Computed values

Ge2 Si1 Sn1 (Cm, monoclinic) by WC => formation energy 0.1 eV/atom